First-principles data

Calculations on the etch step (*O)3SiF + HCl(g) + H2O(g) → (*O)2SiClF + *OH + H2O(g) (HCl breaking the Si-O back bond, with H2O as the proton's relay) on hydroxylated (101) face of α-cristobalite (SiO<sub>2</sub>) bearing 4.9 Q³ silanols per nm² (A<sub>cell</sub> = 1.63 nm²) with transition-state theory on HSE06-D3(BJ)//r²SCAN+rVV10 with a CCSD(T) cluster correction (remark: r2SCAN+rVV10 missed its lab check on barriers; a higher saddle may lie on the way; a proton is already shared or passed in the adsorbed state; the products lie above the transition state; this method's largest rise lies between other states) yield a log10 of the rate constant in s⁻¹ for reaction from the adsorbed state at 25 °C of -18.4 and a log10 of the rate constant in s⁻¹ for reaction from the adsorbed state at 250 °C of -4.5.